Simulation summary

crystal	space group	case	theory	remark	result
amorphous Zn2SiO4	-	reaction Si-O + H2 → Si-H + H-O of one molecule with one Si-O bond, at one 1.6 Å bond picked for a low transition state, with the attacked Si bonded to 4 O, and the leaving O to 1 Si and 1 Zn at an angle of 109° to the bond	r2SCAN+rVV10	barely checked against measurements; a learned potential made the glass; probably about 0.2 eV too low, to judge by coupled cluster on molecules; the search is unsure in glasses with a metal; reducing the cations instead may be far more favourable; the highest of 2 saddles; includes the molecule's move from another atom, where it may react more easily; a higher saddle may lie on the way	activation barrier (from the molecule's lowest state beside the bond) 1.19 eV
H-covered Si(001)-2×1	-	band of the bend of GeH bonded to B, Ge and two Si (mixed with the Ge-B stretch of BH2 bonded to two Ge; 2 modes per cell) at the reacting site after the step BH3(g) + H* → BH2* + H2(g) (at a surface Ge atom next to Ge), 2.4 nm² cell	rev-vdW-DF2	not checked against measurements; the product may have lower forms	infrared intensity (per cell, field normal to the surface) 0.5 km/mol
ZnTe	F-43m	interstitial H, net spin 0 μB at charge +1 and 1 μB at charge 0	HISS	one charge is never the lowest (negative U); such values missed their lab check	vertical photoionization energy (electron release from charge 0) 1.65 eV; vertical emission energy if radiative (hole capture at charge 0) 0.97 eV; vertical photoionization energy (hole release from charge +1) 2.59 eV
monoclinic ZrO2	P21/c	In on Zr's site, charge +1, spin 1, about C1 symmetry, nucleus: O with 3 Zr at 2.10 to 2.17 Å and 1 O at 2.32 Å, 5.07 Å from the atom with the most spin	HSE06	a lower, rearranged state exists	net p spin on the atom (in its PAW sphere) 0.256 electrons
clean Al(111)	-	ordered monolayer of the sulfonic acid C6H6O3S (R-SO3H → RSO3* + ½ H2, R = phenyl), 3.63 molecules/nm², 1 per cell	r2SCAN+rVV10 on rev-vdW-DF2 geometries	not checked against measurements	work function of the uncoated surface 4.17 eV
theta-Al2O3	C2/m	interstitial H, net spin 1 μB at charge 0 and 0 μB at charge -1	r²SCAN	one charge is never the lowest (negative U); such values missed their lab check	relaxation energy (charge 0, from the geometry of charge -1) 1.95 eV; Huang Rhys factor (charge 0, from the geometry of charge -1) 25; effective phonon energy (charge 0, along the 0/-1 configuration coordinate) 73 meV; relaxation energy (charge -1, from the geometry of charge 0) 2.67 eV; Huang Rhys factor (charge -1, from the geometry of charge 0) 30; effective phonon energy (charge -1, along the 0/-1 configuration coordinate) 88 meV
hydroxylated monoclinic HfO2(-111), with 2.3 terminal OH and 2.3 bridging OH per nm²	-	surface O atom (bonded to 2 H and Hf; donating an H bond to Cl; 0.4 Å above the adsorbate-free surface's top heavy atom) beside intact adsorbed NbCl5, coverage 0.76 per nm²	r2SCAN on r2SCAN+rVV10 geometries	a bond of the surface opens	Bader charge of O (ground state) -1.34 e; Bader charge of O (with the core hole, counting its charge) -0.87 e
gaseous La(NEtMe)2(OH)	-	name: bis(ethylmethylamido)(hydroxo)lanthanum	binary-encounter-Bethe (BEB) theory on Hartree-Fock orbitals with an ωB97M-V threshold	not checked against measurements	electron-impact ionization rate coefficient (Maxwellian electrons, kT = 2 eV) 1.3e-15 m³/s; electron-impact ionization rate coefficient (Maxwellian electrons, kT = 3 eV) 7.6e-15 m³/s; electron-impact ionization rate coefficient (Maxwellian electrons, kT = 5 eV) 4.1e-14 m³/s; electron-impact ionization rate coefficient (Maxwellian electrons, kT = 10 eV) 2e-13 m³/s
zirconium nitride	Fm3̄m, cubic	tensile axis ∥ [221], all other σ_ij = 0	PBEsol	-	true tensile stress (at 30% tensile strain) 52.7 GPa; true tensile stress (at 32.5% tensile strain) 52.8 GPa; true tensile stress (at 35% tensile strain) 52.2 GPa; true tensile stress (at 37.5% tensile strain) 51.4 GPa
vacancy-compensated Lu-doped HfO₂ in the antipolar Pbca structure, 6.25% Lu on cation sites, 1.56% V_O on O sites	-	in-plane cell vectors of the polar phase's (111) plane scaled by -2% biaxial strain, own orientation of lowest energy, one special quasi-random Hf₃₀Lu₂O₆₃ cell	LDA	not checked against measurements	shortest edge of the pseudocubic cell 4.924 Å; middle edge of the pseudocubic cell 4.993 Å; longest edge of the pseudocubic cell 5.145 Å
InN (0001) surface, 2×2, In adatoms, otherwise adsorbate-free	-	neutral P atom on N's site, slab model with a 1.30 nm² lateral cell	RPBE//r2SCAN+rVV10	r2SCAN+rVV10 missed its lab check; its electronic state is in doubt	segregation energy from the sixth atomic layer to the second atomic layer (negative if favourable) -0.62 eV
wurtzite aluminum nitride	P6₃mc, hexagonal	Ti(Al)-Zr(Al) complex, charge +1, spin 1/2, about Cs symmetry, nucleus: Al with 4 N at 1.86 to 1.90 Å, 3.23 Å from the atom with the most spin, mean of 2 alike	PBEsol on HSE06 geometries	-	quadrupole coupling eQVzz/h of ²⁷Al -3.12 MHz; net spin on the atom (in its Voronoi cell) 0.007 electrons